DFT results

KAuO2 (010) [Pmmm]/InP (110) [F-43m] interface, lattice match 2 | r2SCAN+rVV10 with HSE06 band edges | valence offset (film less substrate) 0.295 eV | conduction offset (film less substrate) 1.81 eV
GaGeTe on PdS2 | r2SCAN+rVV10 with HSE06 band edges | electron barrier from the lower sheet into the upper 0.243 eV
AuSn4 (010) [Ccce] on ZrRu (100) [Pm-3m] | r2SCAN+rVV10 | work of separation 3.03 J/m² | shortest distance across 2.75 Å | contact potential 0.271 eV
Cu2ZnSnSe4 (100) [I-4] on Si (110) [Fd-3m] | r2SCAN+rVV10 | work of separation 1.60 J/m² | shortest distance across 2.28 Å | interface dipole 0.444 eV
Pt3Hf on amorphous Al2O3 | DFT (r2SCAN) (remark: a learned potential made the glass) | work function of the parted electrode 4.56 eV | unrelaxed work of separation 1.70 J/m²
Al (110) [Fm-3m] on AgGaS2 (101) [I-42d] | r2SCAN+rVV10 | shortest distance across 2.29 Å | interface dipole -0.551 eV
CoSn2 (110) [I4/mcm] on BaSiO3 (001) [P212121] | r2SCAN+rVV10 | shortest distance across 2.22 Å | interface dipole 2.19 eV
MgBr2/MoTeSe vdW heterojunction | HSE06 with r2SCAN's spin-orbit shift | computed lower sheet's gap 1.59 eV | computed upper sheet's gap 5.90 eV
Ta2Ni (110) [I4/mcm] on As2Se3 (010) [P21/c] | r2SCAN+rVV10 (remark: this method failed a lab check: work of separation) | work of separation 3.37 J/m²
I41/amd Mo2N(101) on F-43m BN(110) | r2SCAN+rVV10 with HSE06 band edges (remark: this method failed a lab check: a barrier's change between two metals on one substrate) | electron barrier 3.07 eV | hole barrier 2.72 eV
MoP (10-10) [P-6m2]/GaP (110) [F-43m] interface | r2SCAN+rVV10 with HSE06 band edges (remark: this method failed a lab check: a barrier's change between two metals on one substrate) | electron barrier 1.17 eV | hole barrier 1.05 eV
Pd16S7 (110) [I-43m] on As2Se3 (010) [P21/c] | r2SCAN+rVV10 (remark: this method failed a lab check: work of separation) | work of separation 1.39 J/m²
MnPt (110) [P4/mmm]/ZnS (110) [F-43m] interface | r2SCAN+rVV10 with HSE06 band edges (remark: this method failed a lab check: a barrier's change between two metals on one substrate) | electron barrier 1.38 eV | hole barrier 2.02 eV
In2Si2O7 (010) [C2/m]/HfS2 (0001) [P-3m1] interface | r2SCAN+rVV10 with HSE06 band edges | valence offset (film less substrate) -0.399 eV | conduction offset (film less substrate) 2.53 eV
ThO2 (110) [Fm-3m] on CaF2 (110) [Fm-3m], lattice match 2 | r2SCAN+rVV10 | work of separation 2.19 J/m² | shortest distance across 2.38 Å | interface dipole -0.327 eV
Yb (110) [Fm-3m]/TbNiSb (110) [F-43m] interface | r2SCAN+rVV10 with HSE06 band edges (remark: this method failed a lab check: a barrier's change between two metals on one substrate; 4f levels left out) | electron barrier 0.135 eV | hole barrier 0.312 eV
NdBO3 (011) [Pnma]/MgB9N (0001) [R-3m] interface | r2SCAN+rVV10 with HSE06 band edges (remark: 4f levels left out) | valence offset (film less substrate) -1.87 eV | conduction offset (film less substrate) 2.20 eV
Fd-3m C(110) on I4/mcm BaTe2(112) | r2SCAN+rVV10 with HSE06 band edges | valence offset (film less substrate) -1.35 eV | conduction offset (film less substrate) 2.88 eV
Ag3Sn (100) [Pmmn] on ZnRh2O4 (111) [Fd-3m] | r2SCAN+rVV10 (remark: this method failed a lab check: work of separation) | work of separation 2.15 J/m²
Nb (110) [Im-3m]/Mg3BN3 (10-10) [P63/mmc] interface | r2SCAN+rVV10 with HSE06 band edges (remark: this method failed a lab check: a barrier's change between two metals on one substrate) | electron barrier 0.699 eV | hole barrier 1.88 eV
Na (110) [Im-3m] on TaSi2 (0001) [P6422] | r2SCAN+rVV10 | work of separation 1.13 J/m² | shortest distance across 2.86 Å | contact potential -1.31 eV
beta-gallium oxide (C2/m) | evGW0 | computed band gap 5.1 eV [measured: band gap 4.85 eV (300 K)]
AlF3 (11-20) [R-3c]/Ge (110) [Fd-3m] interface, lattice match 2 | r2SCAN+rVV10 with HSE06 band edges | valence offset (film less substrate) -7.53 eV | conduction offset (film less substrate) 2.54 eV
Pm-3m LaZn(111) on Pnma GeSe(100) | r2SCAN+rVV10 (remark: this method failed a lab check: work of separation) | work of separation 1.49 J/m²
HfTe3 (001) [P21/m] on La2O3 (110) [Ia-3] | r2SCAN+rVV10 | shortest distance across 3.49 Å | interface dipole 0.542 eV
HfO2 (110) [Fm-3m] on CdZnTe2 (112) [P-4m2] [zincblende (110)] | r2SCAN+rVV10 | work of separation 0.804 J/m² | shortest distance across 1.87 Å | interface dipole -1.70 eV
Al (111) [Fm-3m]/RbYS2 (10-14) [R-3m] interface | r2SCAN+rVV10 with HSE06 band edges (remark: this method failed a lab check: a barrier's change between two metals on one substrate) | electron barrier 0.836 eV | hole barrier 2.39 eV
Pb (111)/quartz-type SiO2 (0001) stack | r2SCAN+rVV10 (remark: this method failed a lab check: a work of adhesion's change between two substrates) | work of separation 0.220 J/m² | work of adhesion (at most twice the metal's surface energy) 0.224 J/m² | contact angle 121 degrees [measured: Pb on SiO2: work of adhesion 0.218 J/m² (1198 K, liquid metal, in Ar, sessile drop)]
P63/mmc Co(10-10) on P4/nmm PaAs2(001) | r2SCAN+rVV10 | work of separation 2.82 J/m² | shortest distance across 2.30 Å | contact potential 0.209 eV
phosphorene/SnSe2 vdW heterojunction | r2SCAN+rVV10 with HSE06 band edges (remark: unreliable, as it has next to no gap; this method failed a lab check: barrier for holes) | hole barrier from the lower sheet into the upper -0.971 eV
CuAlS2 (110) [I-42d]/KBr (110) [Fm-3m] interface | r2SCAN+rVV10 with HSE06 band edges | valence offset (film less substrate) 1.44 eV | conduction offset (film less substrate) -0.946 eV
CsAuCl3 (100) [I4/mmm] on Ca3V2O8 (100) [C2/m] | r2SCAN+rVV10 | work of separation 0.466 J/m² | shortest distance across 2.77 Å | interface dipole -0.280 eV